Calculated properties

Crystal  Symmetry  System  Functional  Remark  Result
the reaction W(CO)4* → W(CO)3* + CO* on Si-terminated tetragonal WSi2(112)  -  -  r2SCAN+rVV10//rev-vdW-DF2  this method puts whole depositions too far uphill  ΔE of reaction with adsorbates at infinite separation -0.13 eV
amorphous mixed oxide of indium, gallium and zinc in the atomic proportions 1:1:2  -  Zn atom (bonded to 4 O; 3.28 Å from the defect) at an O vacancy holding one H (charge -1; as H on metal; the missing O was bonded to 1 In and 2 Zn; nearest metals Zn at 1.9 Å, Zn at 2.3 Å, Zn at 2.9 Å, In at 2.9 Å and Zn at 3.3 Å)  HSE06 on r2SCAN geometries  such values missed their lab check; a learned potential made the glass; it may ionize in a larger cell; metals trap two of the electrons, and in HSE06 such forms are almost never as stable as charge +1; includes a lasting rearrangement of the glass  ⁶⁷Zn NQCC (C_Q) 16.4 MHz
an adlayer of atomic P on Si-terminated hexagonal MoSi2(10-11)  -  1.07 nm² cell  RPBE//rev-vdW-DF2  not checked against measurements; the surface itself rearranges; at best metastable in rev-vdW-DF2; lies above a mixture of thinner and denser layers in rev-vdW-DF2  E_form per adsorbate (mean, 15.9 nm⁻², reference states PH₃(g), H₂(g)) 0.09 eV
the gas-phase abstraction Cu(iPr-amd) + H → Cu(CH3CH(CH2)NC(CH3)NCH(CH3)CH3) + H2  -  iPr-amd: N,N'-diisopropylacetamidinate  transition-state theory with Eckart tunneling on PBE0-D3(BJ)//ωB97X-D3(BJ)  not checked against measurements; the pair may be trapped as a complex  decadic logarithm of the reaction rate constant in cm³ per molecule per second at 100 °C in the high-pressure limit -11.3; decadic logarithm of the reaction rate constant in cm³ per molecule per second at 200 °C in the high-pressure limit -11.3; decadic logarithm of the reaction rate constant in cm³ per molecule per second at 300 °C in the high-pressure limit -11.3; decadic logarithm of the reaction rate constant in cm³ per molecule per second at 400 °C in the high-pressure limit -11.3
the gas-phase ion-pair formation e⁻ + SnH3Me → SnH3⁺ + CH3⁻ + e⁻  -  -  CCSD(T)//ωB97X-D3(BJ)  not checked against measurements  E_th (thermochemical, 0 K) 10.49 eV
wurtzite AlN  P6₃mc, #186  phosphorus substitutional on aluminum, charge +2, atom: N with 1 P at 1.69 Å and 3 Al at 2.01 Å, 1.7 Å from the defect  r2SCAN  -  ground-state partial charge on nitrogen from Bader analysis -2.27 e; N Bader charge variation ΔQ with respect to the perfect lattice 0.13 e
zinc blende GeSi  F-43m, #216  niobium substitutional on silicon, ordered model, charge -1, 2 unpaired electrons, no free-carrier scattering, 1e20 defects/cm³  PBEsol (partly with r2SCAN force constants) + T-matrix and Boltzmann transport  the same calculation in r2SCAN missed its lab check on dopants that give free carriers; leaves out scattering by the defect's spin or reorientation; from a small supercell, whose images affect the defect strongly; the real, disordered material conducts heat much less well  lattice thermal conductivity at 300 K with defect scattering from the mass difference only 65.4 W m⁻¹ K⁻¹; LTC at 300 K with the defect modelled solely by changes in interatomic force constants 42.0 W m⁻¹ K⁻¹
Si-O bond breaking by OH⁻(aq) in SiO₂ modeled as a SiF₃-OSiH₃ cluster  -  3 further explicit waters, etchant at 1 mol/L, associative path  ωB97M-V/SMD//B3LYP-D4  this method missed its lab check  ΔG_RC relative to isolated reactants (T = 25 °C) 32.9 kJ/mol; free-energy difference at 25 °C (first intermediate, an adduct, minus separated reactants) -77.8 kJ/mol; Gibbs free energy change ΔG on going from the separated reactants to the second TS (Si–O bond formation) at 25 °C -52.5 kJ/mol; G_rel of intermediate 2 (adduct, 25 °C, reference: reactants at infinite separation) -52.8 kJ/mol; ΔG(separated reactants → TS3) at 25 °C with 2 H transfers in TS3 -11.8 kJ/mol; ΔG(separated reactants → adduct IM3) at 25 °C -32.4 kJ/mol
conversion of [Cu(H₂O)₄]⁺ plus C₂H₃N₃ to [Cu(C₂H₃N₃)(H₂O)₂]⁺ plus 2 H₂O in aqueous medium  -  ligand, in any protonation state: 1,2,4-triazole  r2SCAN-D4/SMD//B3LYP-D4 with no outer waters  the same calculation in ωB97M-V/SMD missed its lab check; the method's mean absolute error on like measurements is 8.8 log units  log10 of the complex formation constant at 25 °C 6.8
amorphous mixed oxide of indium, gallium and zinc in the atomic proportions 2:1:1  -  O atom (bonded to 3 In and 1 Ga; 3.92 Å from the defect) at interstitial H (charge +1; as a hydroxyl; nearest metals In at 2.6 Å, Ga at 2.6 Å, In at 2.6 Å, Ga at 2.6 Å and In at 2.9 Å)  r2SCAN  not checked against measurements; a learned potential made the glass; includes a lasting rearrangement of the glass; without the cell's charged background, about 0.2 eV higher per unit of positive charge; with the core hole its sign may differ  O 1s BE shift (initial state only) vs. mean O BE of the defect-free film 0.40 eV; initial-state O 1s core-level binding energy shift relative to the same atom in the defect-free structure 0.18 eV
the reaction cyclo[CCCH2CH2CCHCH2CH]* + O* → cyclo[CCCH2CH2CCCH2CH]* + OH* on Ru(0001)  -  -  r2SCAN+rVV10//rev-vdW-DF2  not checked against measurements  ΔE of reaction with adsorbates at infinite separation 0.34 eV
Si(111), with one H on each top Si atom, then modified (H replaced by Cl: 2.6 per nm²)  -  recoil ejection of SiCl from the surface, kick along the outward normal to the group SiCl as a whole, which has 3 Si-Si bonds to the surface and whose Si lies 2.08 Å below the highest atom, 1.15 nm² cell at 0 K  r2SCAN  -  mean length of its Si-Si bonds to the surface (before the kick) 2.35 Å; Si-Cl bond length within the group (before the kick) 2.08 Å; net charge of the group from Bader analysis before the impulse -0.30 e
free-standing HfO₂ slab (parent phase: polar orthorhombic Pca21, orientation: (011), cation layers: 12)  -  polar axis c, with 1 × (F⁻ added on the positive face and O replaced by F on the negative face) per 37 Å² cell  r2SCAN+rVV10  not checked against measurements; the k-mesh can miss a band edge  bulk-referenced electron affinity (positive polarization face) 3.81 eV; electron affinity from the bulk CBM at the negative polar surface 1.55 eV
WOF₃(ads) → WF₃(ads) + O(ads) on the W(110) surface  -  -  RPBE//rev-vdW-DF2  this method puts whole depositions too far uphill  ΔE of reaction with adsorbates at infinite separation -0.39 eV
Cu solute atom at the [001] symmetric tilt Σ5 (310) grain boundary in face-centred cubic Al  -  one solute atom per 1.01 nm²  PBEsol  only its sign in r2SCAN was checked against measurements  Δ(2γ_int) per solute atom in the Rice-Wang model, solute at its most stable site on either fracture surface (negative = embrittling) 0.33 eV
AlHCl₂ adsorbed on the Cu(111) surface  -  -  detailed balance with unit sticking on RPBE//rev-vdW-DF2  the same calculation in rev-vdW-DF2 missed its lab check on binding energies  log10 of the desorption rate constant in s⁻¹ at 200 °C 10.4; log10 of the desorption rate constant in s⁻¹ at 300 °C 11.4; log10 of the desorption rate constant in s⁻¹ at 400 °C 12.1
cobalt-doped ZrO₂ in the polar Pca2_1 phase, Co on 3.12% of cation sites with compensating V_O on 1.56% of O sites  -  stress-free, one quasi-random Zr31CoO63 cell, single domain, axis 1 the long one and 3 along the polarization as counted from fluorite  r2SCAN  not checked against measurements  elastic stiffness constant C44 79 GPa; elastic stiffness constant C55 73 GPa; elastic stiffness constant C66 110 GPa
N at the symmetric Σ11 (113)[1-10] tilt GB in face-centered cubic Ir  -  interstitial, 8.16 solute atoms per nm²  LAK + Landauer transport  the same calculation in r2SCAN missed its lab check on pure metals' clean boundaries; may not be converged  change in specific resistance relative to the clean grain boundary 0.258 fΩ m²; specific resistance (resistance × area) 0.556 fΩ m²; mean electron reflectivity 52.7 %; Landauer conductance divided by cross-sectional area 0.9472 ×10¹⁵ S/m²
H-precovered Si(001)-(2×1), reaction site excepted, with one Sn atom in the subsurface directly under the site  -  reaction Cl* + H* → HCl(g) (recombinative desorption) at neighbouring atoms of two dimers in one row (Si-Cl and Si-H), 2.36 nm² cell  r2SCAN+rVV10  this method missed its lab check on barriers; a lower path may exist  activation barrier 2.98 eV; reverse activation barrier measured from the adsorbed final state 0.09 eV; overall barrier height, largest energy difference between any state and a later, higher one, counting desorption 3.14 eV
2-atom Cu cluster on TiN(111) terminated by a complete NH layer at the positions of the next N layer  -  lowest form found, unreacted with the surface  r2SCAN+rVV10  this method missed its lab check; an idealized termination  E_b/n relative to isolated adatoms (positive = attractive) 0.05 eV; binding energy of one atom to the rest of the adsorbed cluster, relative to an isolated adatom (positive if bound) 0.10 eV; per-atom energy with the bulk metal as zero 2.01 eV; per-atom atomization energy of the supported cluster, to free atoms and the bare surface 2.13 eV
Pt(111), with a quarter layer of O in fcc hollows (2×2)  -  band of the antisymmetric Pt-O stretch of O bonded to three Pt (8 modes per cell), 1.1 nm² cell  r2SCAN+rVV10  -  mean length of the bonds involved in the stretch 2.019 Å; Cartesian IFC between the bonded atoms in the bond direction 9.4 eV/Å²
dissociation C₇H₆O₃ ⇌ C₇H₅O₃⁻ + H⁺ in water  -  ligand, in any protonation state: salicylate  r2SCAN-D4/SMD//B3LYP-D4 with 12 explicit outer waters  the method's mean absolute error on like measurements is 2.0 log units  pKa value at 25 °C 1.5
clean Co(0001)  -  HfCl4 adsorbed on a full inhibitor layer of (dimethylamino)trimethylsilane (bound by SiMe3(NMe2) → SiC5H14N* + ½ H2; 2.0 per nm²), less one molecule per cell,, 1.47 nm² cell  rev-vdW-DF2//r2SCAN+rVV10  not checked against measurements  adsorption energy for molecular (undissociated) adsorption, negative if favourable -2.26 eV
gas-phase reaction AlMe2Cl(NH2Me) → AlMe2Cl + MeNH2  -  -  a collision-limit estimate on ωB97M-V//PBE0-D3(BJ)  not checked against measurements  upper bound on log10(k∞/s⁻¹) at 200 °C 4.4; upper bound on log10(k∞/s⁻¹) at 300 °C 6.8; upper bound on log10(k∞/s⁻¹) at 400 °C 8.4